Computed values

MnP-type NiSi with Ru substituted on Ni sites at the (101) twin boundary, 1 solute atom per 1.01 nm²
functional: RPBE
remark: not checked against measurements
lowest segregation energy, referenced to a substitutional site in bulk NiSi (negative values favour segregation): 0.11 eV

O diffusion into the Si/Ti-terminated Ti<sub>5</sub>Si<sub>3</sub>(0001) surface, O coverage 2.1 atoms/nm², from the most stable surface site to the most stable subsurface site up to 2.15 Å deep
functional: r2SCAN+rVV10 on rescaled rev-vdW-DF2 geometries
remark: not checked against measurements; the slab may have a lower magnetic state
overall activation energy (no ZPE): 1.28 eV

vacuum-separated HfO<sub>2</sub> (001) slab containing 6 cation layers and constructed from the monoclinic structure (space group P21/c), 2×1 surface cell, unpassivated surfaces, 1 Ta_Hf and 1 N_O co-doping per 53 Å² supercell, dopants in the first (outermost) cation layer
functional: r2SCAN on r2SCAN+rVV10 geometries
remark: the same calculation in r2SCAN+rVV10 missed its lab check
E<sub>seg</sub>, energy with the dopant at the segregated site minus that with it at the film center: -0.656 eV per Ta

metathesis reaction RhCl3 + SiH2Cl2 → RhHCl2 + SiHCl3 in the gas phase
functional: ωB97X-D3(BJ)
length of the new rhodium–hydrogen bond in the first reaction product: 1.51 Å
Mayer bond order between the newly bonded Rh and H atoms in the first product: 0.94
Hirshfeld atomic charge of rhodium in product 1: 0.44 e
r(Si–Cl) for the bond formed in the second product: 2.03 Å
MBO of the newly formed Si–Cl bond in product 2: 1.22
Hirshfeld charge on Si in the second product: 0.35 e

interstitial H in amorphous InGaZnO4 (cooled at 3 K/ps), 168-atom sample no. 1
functional: HISS + transition-state theory with r2SCAN prefactors
remark: a learned potential made the glass; the activation energy is too high, to judge by measurements; corrected for the glass's own relaxation
log10 of the defect diffusivity in cm²/s, charge +1, 100 °C: -19.5
log10 of the defect diffusivity in cm²/s, charge +1, 200 °C: -15.4
log10 of the defect diffusivity in cm²/s, charge +1, 300 °C: -12.8
log10 of the defect diffusivity in cm²/s, charge +1, 400 °C: -11.0

Mo(110) covered by half a monolayer of O in 3-fold hollow sites with (2×1) periodicity, band of the wag of NH2 bonded to two Mo (one mode per cell) at the reacting site after the step NH3 → NH2* + H* (NH3 dissociates at a bond to H), cell covering 1.1 square nanometres
functional: rev-vdW-DF2
remark: such values missed their lab check in r2SCAN+rVV10; the product may have lower forms
ω<sub>harm</sub>: 763 cm⁻¹

clean amorphous Al<sub>2</sub>O<sub>3</sub> surface, surface Al atom (bonded to 3 O, and to F of the adsorbate; 0.2 Å below the adsorbate-free surface's top heavy atom) beside intact adsorbed WF6, surface coverage 0.90 nm⁻²
functional: r2SCAN ΔSCF on r2SCAN+rVV10 geometries
remark: its lab check passed, but had no case like this; one small patch, and a learned potential made the glass; partly dissociated, with a bond stretched by over 18%; at best metastable, as a reacted form is lower
Al 2p3/2 core-level shift with respect to the substrate line: 0.42 eV
initial-state contribution to the Al 2p3/2 core-level shift relative to the substrate peak: 0.04 eV
Al 2p3/2 final-state shift vs. the substrate line: 0.38 eV

reaction Ni(CH3C(O)CHC(CH2)O)(acac)* → Ni(acac)* + CH3C(O)CHC(CH2)O* on Al-terminated NiAl(100), acac: acetylacetonate
functional: rev-vdW-DF2
remark: this method missed its lab check; the barrier may be far too high, as the path may not begin at the reactant's lowest pose
activation barrier relative to the adsorbed reactant: 0.77 eV